Computed values

| compound | system | method | remark | Bader charge of the reacting Pt atom at the transition state [e] | Bader charge of the reacting Hf atom at the transition state [e] | Bader charge of the reacting C atom at the transition state [e] |
|---|---|---|---|---|---|---|
| bare Pt(111) slab | reaction Hf(MeCp)2Me2 → Hf(MeCp)2Me* + Me* (Hf(MeCp)2Me2 = dimethylbis(methylcyclopentadienyl)hafnium), 1.07 nm² cell | r²SCAN+rVV10 | its electronic state is in doubt | 0.03 | 2.11 | -0.23 |